Calculated properties

HSE06, on the structure from r2SCAN+rVV10 run on K2TiS3 in C2/c finished: high-frequency dielectric constant (HSE06) = 4.49